Computed values

monoclinic Rb₂GeS₃ in C2/m, #12 by derived from HSE06, and from the study of self-trapping (r²SCAN, with the carrier's self-interaction removed), with any spin-orbit correction => theoretical band gap, with any spin-orbit shift, less the depth of the self-trapped hole's level 2.09 eV
monoclinic GaAl₂N₃ in Cm, #8 by derived from HSE06, and from the study of self-trapping (r²SCAN, with the carrier's self-interaction removed), with any spin-orbit correction => theoretical band gap, with any spin-orbit shift, less the depth of the self-trapped hole's level 4.03 eV
tetragonal Hf₃GeO₈ in I4̄2m, #121 by derived from HSE06, and from the study of self-trapping (r²SCAN, with the carrier's self-interaction removed), with any spin-orbit correction => theoretical band gap, with any spin-orbit shift, less the depth of the self-trapped hole's level 4.84 eV
orthorhombic CaBi₂Ta₂O₉ in Cmc2₁, #36 by derived from HSE06, and from the study of self-trapping (r²SCAN, with the carrier's self-interaction removed), with any spin-orbit correction => theoretical band gap, with any spin-orbit shift, less the depth of the self-trapped hole's level 2.78 eV
tetragonal ordered Rb₂Se₀.₅S₀.₅ in P4/mmm, #123 by derived from HSE06, and from the study of self-trapping (r²SCAN+rVV10, with the carrier's self-interaction removed), with any spin-orbit correction => theoretical band gap, with any spin-orbit shift, less the depth of the self-trapped hole's level 2.09 eV
orthorhombic SrGeO₂ in Pmmn, #59 by derived from HSE06, and from the study of self-trapping (r²SCAN+rVV10, with the carrier's self-interaction removed), with any spin-orbit correction => theoretical band gap, with any spin-orbit shift, less the depth of the self-trapped hole's level 1.97 eV
cubic BaZrO₃ by derived from HSE06, and from the study of self-trapping (r²SCAN, with the carrier's self-interaction removed), with any spin-orbit correction => theoretical band gap, with any spin-orbit shift, less the depth of the self-trapped hole's level 3.32 eV
zircon-type LuAsO₄ by derived from HSE06, and from the study of self-trapping (r²SCAN, with the carrier's self-interaction removed), with any spin-orbit correction => theoretical band gap, with any spin-orbit shift, less the depth of the self-trapped hole's level 4.18 eV
triclinic BiZrO₄ in P1̄, #2 by derived from HSE06, and from the study of self-trapping (r²SCAN, with the carrier's self-interaction removed), with any spin-orbit correction => theoretical band gap, with any spin-orbit shift, less the depth of the self-trapped hole's level 1.20 eV
monoclinic Sr₃B₂S₆ in C2/c, #15 by derived from HSE06, and from the study of self-trapping (r²SCAN, with the carrier's self-interaction removed), with any spin-orbit correction => theoretical band gap, with any spin-orbit shift, less the depth of the self-trapped hole's level 2.33 eV
BaMg2O3 in Cmc21 by derived from HSE06, and from the study of self-trapping (r²SCAN, with the carrier's self-interaction removed), with any spin-orbit correction => theoretical band gap, with any spin-orbit shift, less the depth of the self-trapped hole's level 3.58 eV
In(SeO3)(OH) in P-1 by derived from HSE06, and from the study of self-trapping (r²SCAN, with the carrier's self-interaction removed), with any spin-orbit correction => theoretical band gap, with any spin-orbit shift, less the depth of the self-trapped hole's level 3.20 eV